Computed values

crystal & space group & system & theory & E$_{f}$ [eV per atom] \\
\hline
Fe3ZnGe2 & P6/mmm & - & DFT (r2SCAN) & 0.0 \\
NaBa2LaTe4 & I-42d & no spin & r2SCAN+rVV10 & -1.7 \\
CoFeSi & P$\bar{3}$m1, #164 & - & DFT (PBE) & -0.4 \\
HfMnIr2 & Fm-3m & - & DFT (PBE) & -0.6 \\